TiTa2Fe3 [P4/mmm, no. 123]; MACE-MPA-0 (machine-learned potential); Voigt–Reuss–Hill shear modulus 76.61 GPa; Hill Young's modulus E_H 203.3 GPa; C11 293.7 GPa; C12 136.0 GPa; C13 151.2 GPa; C33 297.5 GPa
Cd2Hg2SeTe3 [Cm, no. 8]; PET-OMat-S (machine-learned potential); Voigt–Reuss–Hill shear modulus 13.26 GPa; Hill Young's modulus E_H 35.39 GPa; frequency of the highest optical mode at Γ in the computed cell 152.8 cm^-1; total-energy difference E − E(ordered Amm2) -0.720 meV per atom; ν_VRH 0.334; longitudinal wave velocity of the polycrystalline aggregate 2.877 km s⁻¹
TaNi3AlGa [P4mm]; PET-OMat-S (machine-learned potential); Voigt–Reuss–Hill shear modulus 57.61 GPa; Hill Young's modulus E_H 155.5 GPa; ν_VRH 0.349; longitudinal wave velocity of the polycrystalline aggregate 5.048 km s⁻¹; transverse sound velocity v_t of the polycrystalline aggregate 2.428 km s⁻¹; Debye temperature from elastic constants 347.0 K
Cd4SSe3 [P3m1, no. 156]; r²SCAN+rVV10; Voigt–Reuss–Hill shear modulus 14.30 GPa; Hill Young's modulus E_H 39.51 GPa; C11 75.28 GPa; C12 48.21 GPa; C13 41.61 GPa
MoTiGaC [P-3m1, no. 164]; PET-OMat-S (machine-learned potential); Voigt–Reuss–Hill shear modulus 106.3 GPa; Hill Young's modulus E_H 260.6 GPa; C11 283.4 GPa; C12 92.44 GPa; C13 94.93 GPa; C33 293.2 GPa
Ta4Mo3 [I4mm, no. 107]; EAM (force field); Voigt–Reuss–Hill shear modulus 84.48 GPa; Hill Young's modulus E_H 224.3 GPa; E − E(C2/m) 30.47 meV per atom; ν_VRH 0.327; longitudinal wave velocity of the polycrystalline aggregate 4.809 km s⁻¹; transverse sound velocity v_t of the polycrystalline aggregate 2.437 km s⁻¹
AgZnGaS3 [Cm]; PET-OMAD-S (machine-learned potential); Voigt–Reuss–Hill shear modulus 25.18 GPa; Hill Young's modulus E_H 67.50 GPa; ν_VRH 0.340; longitudinal wave velocity of the polycrystalline aggregate 4.752 km s⁻¹; transverse sound velocity v_t of the polycrystalline aggregate 2.339 km s⁻¹; Debye temperature from elastic constants 286.2 K
Ca2Mg3Cu2 [C2/m]; PET-OMat-S (machine-learned potential); Voigt–Reuss–Hill shear modulus 18.24 GPa; Hill Young's modulus E_H 47.23 GPa; ν_VRH 0.294; longitudinal wave velocity of the polycrystalline aggregate 4.649 km s⁻¹; transverse sound velocity v_t of the polycrystalline aggregate 2.510 km s⁻¹; Debye temperature from elastic constants 293.5 K